Computed values

According to DFT-PBEsol, Cu5Ga [No. 65] has a density of states within about 0.2 eV of the Fermi level of 0.319 states/eV per atom, a shear modulus (Hill average) of 48.70 GPa, a Young's modulus (Hill average) of 132.4 GPa, a Poisson's ratio (Hill average) of 0.359, a longitudinal speed of sound in a polycrystal of 4.935 km/s and a transverse speed of sound in a polycrystal of 2.314 km/s. At the PBEsol+D3(BJ) level, Ag2HgGeS2Te2 [No. 42] shows a density of states within about 0.2 eV of the Fermi level of 0.085 states/eV per atom. At the DFT-PBEsol level, Cs2Ta2TeSSe4 [No. 1] (same cell size and shape as Cs2V2TeSSe4) shows a density of states within about 0.2 eV of the Fermi level of 0.214 states/eV per atom. At the DFT-PBEsol level, NbRu3 [No. 194] shows a density of states within about 0.2 eV of the Fermi level of 1.322 states/eV per atom. According to DFT-r2SCAN, Mg2ZnBi2 [No. 156] has a density of states within about 0.2 eV of the Fermi level of 0.106 states/eV per atom. At the DFT-HSE06 level, W2RuPt [No. 139] shows a density of states within about 0.2 eV of the Fermi level of 0.328 states/eV per atom and a mean Fermi velocity of 8.883 10⁵ m/s. According to DFT (LDA), Mg2NiAu [No. 225] has a density of states within about 0.2 eV of the Fermi level of 0.401 states/eV per atom and a mean Fermi velocity of 8.473 10⁵ m/s. According to AM05, Hf2InN [No. 160] has a density of states within about 0.2 eV of the Fermi level of 0.375 states/eV per atom and a mean Fermi velocity of 4.652 10⁵ m/s.